Computed values

TaNbW2S8 in P-6m2, N-for-S substitution (NS) (site 2 of 4), substitution level 1/24; rVV10; near-Fermi-level density of states (DOS, window half-width ≈ 0.4 eV) 0.414 states/eV per atom
Hf2TaMoSi2 in Pmc21, Zr-for-Ta substitution (ZrTa), substitution level 1/4; r²SCAN+D3(BJ); near-Fermi-level density of states (DOS, window half-width ≈ 0.4 eV) 0.328 states/eV per atom
Pt5Al in P-62m, neutral H interstitial, 36-atom cell; DFT (LDA); near-Fermi-level density of states (DOS, window half-width ≈ 0.4 eV) 0.892 states/eV per atom
VCu5Al2 in Pmmm, neutral Cu vacancy (Vac_{Cu}) (next to 4 Al, 2 Cu and 2 V), 32-atom cell, chemical potentials of the pure elements; PET-OMat-S (machine-learned potential); energy of formation 0.89 eV